Computed values

Q: What does r2SCAN meta-GGA give for MgZn4O5 (I4/m)?
A: The effective hole mass m_h* along the direction of smallest mass is 0.70 m0, the maximum eigenvalue of the hole effective-mass tensor is 2.22 m0, the splitting between the spin-up and spin-down valence band maxima is 0.00 eV and the separation ΔE between the top valence band and the next lower band at the hole band edge is 0.22 eV.